Calculated properties

When the transition state of the gas-phase abstraction ReF6 + CH3 → ReF5 + CH3F (triplet path) is calculated with ωB97X-D3(BJ), the Re-F distance (breaking bond) is 1.87 Å, the Re-F Mayer bond order (breaking bond) is 0.91, the C-F distance (forming bond) is 2.37 Å and the C-F Mayer bond order (forming bond) is 0.09.

When the initial complex of ReF6 with AlH(CH3)2 on the gas-phase ligand-exchange pathway to ReHF5 + Al(CH3)2F (doublet state) is calculated with ωB97X-D3(BJ), the Re-F distance (bond that the reaction breaks) is 1.89 Å, the Re-F Mayer bond order (bond that the reaction breaks) is 0.82, the Al-H distance (bond that the reaction breaks) is 1.59 Å, the Al-H Mayer bond order (bond that the reaction breaks) is 0.95, the Re-H distance (bond that the reaction forms) is 4.70 Å and the Re-H Mayer bond order (bond that the reaction forms) is 0.00.